When Ga3InTeSe3 (space group R3m, #160) is calculated with an independent-particle absorption spectrum (r2SCAN+rVV10, shifted to HSE06's gap), the birefringence at 589 nm is 0.059, the refractive index at 589 nm is 3.06 and the computed height of the onset of absorption above the band gap is 0.30 eV. When KBrCl4 (space group I4/mcm, #140) is calculated with an independent-particle absorption spectrum (r2SCAN+rVV10, shifted to HSE06's gap), the birefringence at 589 nm is 0.452, the refractive index at 589 nm is 2.32 and the computed height of the onset of absorption above the band gap is 0.04 eV. When SrHgTi2O6 (space group R3) is calculated with an independent-particle absorption spectrum (r2SCAN, shifted to HSE06's gap), the birefringence at 589 nm is 0.110, the refractive index at 589 nm is 2.51 and the computed height of the onset of absorption above the band gap is 0.47 eV. When Sr2BaGeBr2 (space group P-3m1, #164) is calculated with an independent-particle absorption spectrum (r2SCAN+rVV10, shifted to HSE06's gap), the birefringence at 589 nm is 0.152, the refractive index at 589 nm is 3.00 and the computed height of the onset of absorption above the band gap is 0.16 eV. We ran an independent-particle absorption spectrum (r2SCAN+rVV10, shifted to HSE06's gap) on ZnMgLi2N2 (space group R3m, #160) and found that its birefringence at 589 nm is 0.014, its refractive index at 589 nm is 2.32 and its computed height of the onset of absorption above the band gap is 0.02 eV. When tin monosulfide (SnS) (space group P213, #198) (gap: own, wavelength: 589, thickness: 500) is calculated with r2SCAN meta-GGA, the birefringence at 589 nm is 0.000. We ran an independent-particle absorption spectrum (r2SCAN, shifted to HSE06's gap) on orthorhombic perovskite potassium cadmium fluoride and found that its birefringence at 589 nm is 0.001, its refractive index at 589 nm is 1.49 and its computed height of the onset of absorption above the band gap is 1.46 eV. In the lab, KCdF3 (Pnma) shows a refractive index of 1.46 (at 589 nm). We ran an independent-particle absorption spectrum (r2SCAN+rVV10, shifted to HSE06's gap) on Hg3Rb2S4 (space group Ibam, #72) and found that its birefringence at 589 nm is 0.158, its refractive index at 589 nm is 2.42 and its computed height of the onset of absorption above the band gap is 0.25 eV. We ran an independent-particle absorption spectrum (r2SCAN+rVV10, shifted to HSE06's gap) on SnBaTeS (space group P4/nmm, #129) and found that its birefringence at 589 nm is 1.304 and its computed height of the onset of absorption above the band gap is 0.00 eV. We ran an independent-particle absorption spectrum (r2SCAN, shifted to HSE06's gap) on rutile (titanium dioxide) and found that its birefringence at 589 nm is 0.202, its refractive index at 589 nm is 2.57 and its computed height of the onset of absorption above the band gap is 0.50 eV. In the lab, TiO2 (P42/mnm) shows a size of the birefringence of 0.279 (rutile, single crystal, at 650 nm) and a refractive index of 2.71 (rutile, pigment). When ScCsTe2 (space group P63/mmc, #194) (gap: own, wavelength: 589, thickness: 500) is calculated with r2SCAN+rVV10, the birefringence at 589 nm is 0.214. We ran an independent-particle absorption spectrum (r2SCAN+rVV10, shifted to HSE06's gap) on delafossite copper aluminum oxide (space group R-3m, #166) and found that its birefringence at 589 nm is 0.378, its refractive index at 589 nm is 2.25 and its computed height of the onset of absorption above the band gap is 0.45 eV. When NaGeNS (space group Pmn21) is calculated with an independent-particle absorption spectrum (r2SCAN+rVV10, shifted to HSE06's gap), the birefringence at 589 nm is 0.207, the refractive index at 589 nm is 2.20 and the computed height of the onset of absorption above the band gap is 0.21 eV. When InMgF3 (space group Pm-3m, #221) is calculated with an independent-particle absorption spectrum (r2SCAN, shifted to HSE06's gap), the birefringence at 589 nm is 0.000, the refractive index at 589 nm is 1.95 and the computed height of the onset of absorption above the band gap is 0.37 eV. We ran an independent-particle absorption spectrum (r2SCAN+rVV10, shifted to HSE06's gap) on HfCuNaSe3 (space group Cmcm, #63) and found that its birefringence at 589 nm is 0.760, its refractive index at 589 nm is 3.29 and its computed height of the onset of absorption above the band gap is 0.07 eV. When AlInSiS4 (space group I222, #23) is calculated with an independent-particle absorption spectrum (r2SCAN, shifted to HSE06's gap), the birefringence at 589 nm is 0.020, the refractive index at 589 nm is 2.36 and the computed height of the onset of absorption above the band gap is 0.05 eV.